orthorhombic Ag2SrBaPAs (space group Imm2) by HSE06 (remark: doubtful: it includes the strain energy of another functional's geometry) => energy of mixing from Sr2Ag2PAs and Ba2Ag2PAs in the P-6m2 structure 8.463 meV/atom